Simulation summary

scandium niobate [Cmmm, no. 65]
functional: MACE-MPA-0+D3(BJ) (machine-learned potential)
formation energy from the elements: -3.17 eV/atom

TiFe5Co6 [P2/m], +1.5% shear strain between [001] and [010]
functional: MACE-MPA-0 (machine-learned potential)
E(ε) − E(0): 1.110 meV/atom
shear stress σ_s: 1.985 GPa

K2BaGeO4 [I-4, no. 82]
functional: HSE
calculated direct band gap: 4.499 eV

cadmium gallium selenide [Fd-3m, no. 227], cell parameters taken from CdAl2Se4
functional: GGA-PBE
mean nearest-neighbour distance: 2.609 Å
⟨d⟩ from the Ga site to its 6 NNs: 2.608 Å